{"compound": "gas-phase reaction SiMe2(OMe)2 + H2O → SiMe2(OH)(OMe) + MeOH", "method": "CCSD(T)//PBE0-D3(BJ)", "remark": "not checked against measurements", "enthalpy of reaction at 298 K [kJ/mol]": 5.8}
{"compound": "the gas-phase protolysis WOCl4 + CH3OH → WO(CH3O)Cl3 + HCl", "method": "ωB97M-V//ωB97X-D3(BJ)", "remark": "this method missed its lab check on transition metals' reaction enthalpies", "ΔH_rxn at 298 K [kJ/mol]": -37.7, "reaction Gibbs energy Δ_rG at 100 °C and 1 bar [kJ/mol]": -33.1, "reaction Gibbs energy Δ_rG at 200 °C and 1 bar [kJ/mol]": -31.6, "reaction Gibbs energy Δ_rG at 300 °C and 1 bar [kJ/mol]": -30.2, "reaction Gibbs energy Δ_rG at 400 °C and 1 bar [kJ/mol]": -28.9}
{"compound": "gas-phase reaction SrCp2 + H2O → SrCp(OH) + CpH", "method": "r²SCAN-D4//PBE0-D3(BJ)", "remark": "not checked against measurements", "enthalpy of reaction at 298 K [kJ/mol]": 64.2}
{"compound": "the gas-phase oxidative addition Mo(CO)5 + SiH4 → MoH(SiH3)(CO)5", "method": "PBE0-D3(BJ)//ωB97X-D3(BJ)", "remark": "the same calculation in ωB97M-V missed its lab check on transition metals' reaction enthalpies; a species has a lower, rearranged form", "ΔH_rxn at 298 K [kJ/mol]": -24.9}
{"compound": "homogeneous gas reaction in which MoO2Br2 and Si2H6 swap ligands to yield MoH(O)2Br and SiH3SiH2Br", "method": "PW6B95-D3(BJ)//ωB97X-D3(BJ)", "remark": "not checked against measurements", "ΔH_rxn at 298 K [kJ/mol]": 52.2}
{"compound": "gas-phase reaction InH2(OSiMe3) → InH + SiMe3(OH)", "method": "ωB97M-V//PBE0-D3(BJ)", "remark": "not checked against measurements", "enthalpy of reaction at 298 K [kJ/mol]": 60.1, "ΔG (298 K, 1 bar) [kJ/mol]": 19, "ΔG (500 K, 1 bar) [kJ/mol]": -10, "ΔG (700 K, 1 bar) [kJ/mol]": -40}
{"compound": "gas-phase reaction Si(tBu)Cl3 → SiHCl3 + Me2C=CH2", "method": "ωB97M(2)//PBE0-D3(BJ)", "remark": "not checked against measurements", "enthalpy of reaction at 298 K [kJ/mol]": 130.8}
{"compound": "gas-phase reaction AlH2(NiPr2) → AlH + HNiPr2", "method": "PBE0-D3(BJ)", "remark": "not checked against measurements", "enthalpy of reaction at 298 K [kJ/mol]": 202.4, "reaction entropy at a temperature of 298 K and a pressure of 1 bar [J/(mol K)]": 152}
{"compound": "gas-phase reaction SiH2(CH3)2 → C2H6 + SiH2", "method": "r²SCAN+rVV10//PBE0-D3(BJ)", "remark": "not checked against measurements", "enthalpy of reaction at 298 K [kJ/mol]": 295.0}
{"compound": "gas-phase reaction CH3N(CH3)CH2CHCH2 → N(CH3)2 + CH2CHCH2", "method": "ωB97M-V//PBE0-D3(BJ)", "remark": "not checked against measurements", "enthalpy of reaction at 298 K [kJ/mol]": 267.0}
{"compound": "gas-phase reaction Mo(C6H6)2 → Mo(C6H6) + C6H6", "method": "rev-vdW-DF2//PBE0-D3(BJ)", "remark": "not checked against measurements", "enthalpy of reaction at 298 K [kJ/mol]": 344.9}
{"compound": "gas-phase reaction Al(CH3CH(CH3)O)(CH3)2 + SiH(NH2)3 → AlH(CH3CH(CH3)O)(CH3) + Si(CH3)(NH2)3", "system": "second reactant: a molecular model of a hydride on nitride; surface modeled: silicon nitride", "method": "ωB97M-V//ωB97X-D3(BJ)", "remark": "not checked against measurements; the pair has a much lower bound form, so the molecule may stay on the site instead", "ΔH_rxn at 298 K [kJ/mol]": -4.1, "reaction Gibbs energy Δ_rG at 100 °C and 1 bar [kJ/mol]": 1.6, "reaction Gibbs energy Δ_rG at 200 °C and 1 bar [kJ/mol]": 2.7, "reaction Gibbs energy Δ_rG at 300 °C and 1 bar [kJ/mol]": 3.7, "reaction Gibbs energy Δ_rG at 400 °C and 1 bar [kJ/mol]": 4.6}